Computed values

With PBE+D3, we obtain for a 2D sheet of BiSbTe₃ (2L, θ = 0°, Te aligned over a deeper Te atom) (remark: doubtful) a conduction band minimum below the vacuum level of 4.46 eV.

With PBE+D3(BJ), we obtain for a sheet of MoSSe (remark: doubtful) a conduction band minimum below the vacuum level of 3.56 eV.

With HSE06@PBE, we obtain for a sheet of InGaS2 (remark: doubtful) a conduction band minimum below the vacuum level of 3.89 eV.

With HSE06@PBE, we obtain for a 2D sheet of GaSe (2L, θ = 180°, Se atop Se) a conduction band minimum below the vacuum level of 3.62 eV.

With r²SCAN, we obtain for a 2D sheet of WSSe (bilayer, parallel stacking, Se above a hollow site) (remark: doubtful) a conduction band minimum below the vacuum level of 4.56 eV.

Calculations on a 2D sheet of SnZnTe₂ with r²SCAN+D3(BJ) (remark: doubtful) yield a conduction band minimum below the vacuum level of 4.71 eV.

Calculations on a 2D sheet of SbBiSeTe₂ with HSE (remark: doubtful) yield a conduction band minimum below the vacuum level of 4.24 eV.

With BLYP+D3, we obtain for a sheet of Al2SeS (two layers, parallel, Se over a hollow) (remark: doubtful) a conduction band minimum below the vacuum level of 3.51 eV.